Compound  Space group  Case  Theory  Result
orthorhombic ZnTa₂O₆  -  -  r2SCAN meta-GGA  electron effective mass along a 0.95 mₑ; effective mass of electrons along the crystallographic c axis 3.6 mₑ
La₇Nb₃W₄O₃₀  P1̄  -  HSE06 hybrid DFT  calculated minimum direct band gap 4.87 eV; calculated Eg^SOC 4.80 eV; calculated lowest direct bandgap including spin-orbit interaction 4.81 eV
CsZn₂In₂F₇  R32  -  r2SCAN shifted to the HSE06 gap  ordinary refractive index at 589 nm 2.00; index of refraction for c-polarized light (589 nm) 1.70
SrAuScSe₃  Pnma  -  r2SCAN meta-GGA  shortest Au–Se distance 2.60 angstrom; shortest Sc–Se distance 2.72 angstrom; shortest Sr–Se distance 3.10 angstrom
C8H11N4NaO8  P-1  -  r2SCAN+rVV10  main component Vzz of the EFG tensor at Na 0.55 ×10²¹ V/m²; electric field gradient asymmetry η at the sodium nucleus 0.86; absolute value of the nuclear quadrupole coupling constant of sodium 1.40 MHz; highest nuclear quadrupole resonance frequency of sodium 0.779 MHz
RbPH  P1  -  r2SCAN+rVV10  ΔHf -0.4 eV/atom
NbMo₃Ga₂C₂  P3m1  -  r2SCAN meta-GGA  electronic DOS at the Fermi energy 0.57 per eV per atom
RbSrNbS₄  P2₁/m  -  r2SCAN+rVV10  conduction-band density-of-states effective mass 1.7 mₑ; electron effective density of states (Nc) at 300 K 5.4e+19 cm⁻³; energy separation to the next conduction band 0.26 eV; hole effective mass mh* 1.5 mₑ; density of states effective mass of holes 3.9 mₑ; effective valence band density of states (300 K) 1.9e+20 cm⁻³
La₆FeSn₂  Fm3̄m  Mössbauer hyperfine parameters of 57Fe  r2SCAN meta-GGA  Fe IS vs. α-Fe -0.66 mm/s; iron quadrupole splitting Δ 0.00 mm/s
TaFe₂Ni  P4/mmm  -  r2SCAN meta-GGA  electronic DOS at the Fermi energy 0.47 per eV per atom
Ca₃Pd₂Ag₃  P6̄2m  -  r2SCAN meta-GGA  electronic DOS at the Fermi energy 0.37 per eV per atom
Sc₃Co₇Ni₂  R3̄m  -  r2SCAN meta-GGA  site-resolved magnetic moment (Ni) 0.46 μB